Ti2ZnSn (P4/mmm), neutral Ti vacancy, 32-atom cell, from the pure elements | HSE (remark: doubtful: it includes the strain energy of another functional's geometry) | defect formation enthalpy ΔH_f: 1.62 eV